double perovskite Ca2FeOsO6 in #14; r²SCAN+U; hole eff. mass (b direction): 2.7 m0; hole effective mass mh* at 21° to the [101] axis: 2.8 m0; hole effective mass mh* at 15° to the [10−1] axis: 3.7 m0